## Zr$_2$TiHfBa$_4$O$_{12}$ (space group I4/mmm, no. 139)
DFT (r2SCAN) results
remark: doubtful
electron effective mass: 0.81 m_0

## Ga$_2$InAl$_5$P$_2$As$_6$ (space group Pm, no. 6)
RPBE+D3 results
remark: doubtful
electron effective mass: 0.36 m_0

## Y2Ni2SiTe (space group R3m)
DFT-LDA results
electron effective mass: 0.52 m_0

## cadmium chloride (space group R-3m, no. 166), 2D slab, number of layers: 4
vdW-DF-cx results
electron effective mass: 0.38 m_0

## Cd4Se2STe (space group Pmm2)
DFT (r2SCAN) results
electron effective mass: 0.10 m_0

## HfSnGe4Si2O16 (space group Cm)
r2SCAN+rVV10 results
electron effective mass: 0.33 m_0

## ordered W$_{0.5}$Mo$_{0.5}$S$_2$ (space group Cm, no. 8), 2D slab, number of layers: 2
DFT-LDA results
remark: doubtful
electron effective mass: 0.77 m_0

## SnCs$_2$GeBrCl$_5$ (space group Pmmm, no. 47)
PBE+D3 results
electron effective mass: 0.15 m_0

## PtSnS$_2$Se$_2$ (space group P2/m, no. 10), 2D slab, number of layers: 2
r2SCAN+D3(BJ) results
electron effective mass: 0.56 m_0

## Ca$_4$SbAsSe (space group P3m1, no. 156)
DFT (PBEsol) results
electron effective mass: 0.79 m_0

## GaAl$_5$As$_4$Sb$_2$ (space group P1, no. 1)
DFT (PBE) results
electron effective mass: 0.08 m_0

## BN (space group Fmm2)
non-SCC DFTB+LJ (tight binding) results
electron effective mass: 0.73 m_0

## In$_3$Al$_2$ScN$_6$ (space group Cm, no. 8)
DFT (PBE) results
electron effective mass: 0.18 m_0

## Al6PAs5 (space group Pm)
DFT (r2SCAN) results
electron effective mass: 0.31 m_0

## In$_4$AsP$_2$Sb (space group P-42m, no. 111)
LAK results
electron effective mass: 0.04 m_0

## ordered ZnTe$_{0.75}$Se$_{0.25}$ (space group Amm2, no. 38)
DFT-LDA results
electron effective mass: 0.10 m_0